First-principles data

According to DFT-PBE, orthorhombic TiK₂OS₂ [Cmc2₁, No. 36] (no spin) has a density of 2.02 g/cc and an atomisation energy per atom of 4.50 eV/atom.
According to r²SCAN+D4, triclinic Si₄N₂H₆Br₈ [P1, No. 1] (no spin) has a density of 2.57 g/cc.
In experiments on SiO2 (C2221), the density is 2.26 g/cm³ (α-tridymite, natural mineral). In experiments on SiO2 (quartz, P3121), the cohesive energy is 1851 kJ/mol (0 K). At the DFT-r2SCAN level, SiO2 [C2221] shows a density of 2.23 g/cc, an E_hull (compound itself excluded from the hull) of 9 meV per atom and an atomisation energy per atom of 6.46 eV/atom.
At the r²SCAN+rVV10 level, orthorhombic CdYbNa₂Sb₂ [Pmc2₁, No. 26] shows a density of 5.89 g/cc, an E_hull (compound itself excluded from the hull) of -14 meV per atom and an atomisation energy per atom of 2.62 eV/atom.
At the r²SCAN+D4 level, P8Se12 [P-1] shows a density of 3.46 g/cc and an E_hull (compound itself excluded from the hull) of 53 meV per atom.
According to DFT-r2SCAN, monoclinic RuY₂Si₂ [C2/m, No. 12] has a density of 5.63 g/cc, an E_hull (compound itself excluded from the hull) of -9 meV per atom, an atomisation energy per atom of 5.70 eV/atom and a total density of states (TDOS) at EF of 0.51 per eV per atom.
Experiment gives TaC (Fm-3m) a density of 14.1 g/cm³. Experiment gives TaC (NaCl type, Fm-3m) a cohesive energy of 8.49 eV per atom. At the DFT-r2SCAN level, hexagonal TaC [P6₃/mmc, No. 194] shows a density of 14.44 g/cc, an E_hull (compound itself excluded from the hull) of 18 meV per atom, an atomisation energy per atom of 8.45 eV/atom and a total density of states (TDOS) at EF of 0.33 per eV per atom.
According to r²SCAN+rVV10, tetragonal V₂CsNSe₂ [P4/mmm, No. 123] has a density of 5.46 g/cc, an E_hull (compound itself excluded from the hull) of 57 meV per atom, an atomisation energy per atom of 4.72 eV/atom and a total density of states (TDOS) at EF of 0.36 per eV per atom.
At the DFT-r2SCAN level, monoclinic IrBS₃ [C2/m, No. 12] shows a density of 6.58 g/cc, an atomisation energy per atom of 4.78 eV/atom and a total density of states (TDOS) at EF of 0.04 per eV per atom.
At the DFT-PBE level, rhombohedral LuRb₃Br₆ [R3̄c, No. 167] shows a density of 3.63 g/cc, an E_hull (compound itself excluded from the hull) of -41 meV per atom and an atomisation energy per atom of 3.32 eV/atom.
According to DFT-r2SCAN, tetragonal BeMgO₂ [P4̄m2, No. 115] has a density of 2.96 g/cc, an E_hull (compound itself excluded from the hull) of 225 meV per atom and an atomisation energy per atom of 5.55 eV/atom.
At the r²SCAN+rVV10 level, Cs2ZnSiS4 [C2] shows a density of 3.43 g/cc, an E_hull (compound itself excluded from the hull) of -3 meV per atom and an atomisation energy per atom of 3.81 eV/atom.
At the DFT-r2SCAN level, hexagonal BiPdLa [P6₃mc, No. 186] shows a density of 9.51 g/cc, an E_hull (compound itself excluded from the hull) of 55 meV per atom, an atomisation energy per atom of 4.49 eV/atom and a total density of states (TDOS) at EF of 0.07 per eV per atom.
In the lab, TlMnCl3 (phase not stated) shows a density of 4.856 g/cm³ (298 K, from lattice constants). According to r²SCAN+rVV10, cubic perovskite TlMnCl3 [Pm-3m] has a density of 4.96 g/cc, an E_hull (compound itself excluded from the hull) of 7 meV per atom and an atomisation energy per atom of 3.47 eV/atom.
According to r²SCAN+U, monoclinic FeCoCa₂O₆ [P2₁/c, No. 14] has a density of 4.55 g/cc, an E_hull (compound itself excluded from the hull) of 52 meV per atom and a total density of states (TDOS) at EF of 0.01 per eV per atom.
Experimentally, ZrCaO3 (perovskite type, Pnma) has a density of 4.621 g/cm³ (X-ray cell volume). According to DFT-r2SCAN, rhombohedral ZrCaO₃ [R3̄, No. 148] has a density of 4.36 g/cc and an atomisation energy per atom of 6.84 eV/atom.
According to r²SCAN+rVV10, PdICl [Pc] has a density of 5.54 g/cc, an E_hull (compound itself excluded from the hull) of 30 meV per atom and an atomisation energy per atom of 2.87 eV/atom.
According to DFT-r2SCAN, rhombohedral IrOs₈Re [R3m, No. 160] has a density of 22.38 g/cc, an atomisation energy per atom of 7.97 eV/atom and a total density of states (TDOS) at EF of 0.63 per eV per atom.
According to DFT-r2SCAN, tetragonal InPt₂Cs [I4̄2d, No. 122] has a density of 8.90 g/cc, an E_hull (compound itself excluded from the hull) of 604 meV per atom and an atomisation energy per atom of 3.43 eV/atom.
At the r²SCAN+U level, monoclinic CrMnY₂O₆ [P2₁/c, No. 14] shows a density of 5.68 g/cc and an E_hull (compound itself excluded from the hull) of 9 meV per atom.
According to DFT-r2SCAN, tetragonal CoNa₄S₄ [P4̄2₁c, No. 114] has a density of 2.33 g/cc, an E_hull (compound itself excluded from the hull) of 118 meV per atom and an atomisation energy per atom of 3.22 eV/atom.
According to DFT-r2SCAN, trigonal U₃P₂S [P3̄m1, No. 164] has a density of 9.82 g/cc, an E_hull (compound itself excluded from the hull) of 2 meV per atom, an atomisation energy per atom of 5.85 eV/atom and a total density of states (TDOS) at EF of 0.47 per eV per atom.
At the r²SCAN+rVV10 level, rhombohedral EuSrN [R3m, No. 160] shows a density of 5.24 g/cc, an E_hull (compound itself excluded from the hull) of 34 meV per atom, an atomisation energy per atom of 3.88 eV/atom and a total density of states (TDOS) at EF of 1.01 per eV per atom.
According to r²SCAN+rVV10, (NH4)2B4O7·H2O [Cc] has a density of 1.60 g/cc, an E_hull (compound itself excluded from the hull) of 28 meV per atom and an atomisation energy per atom of 4.86 eV/atom.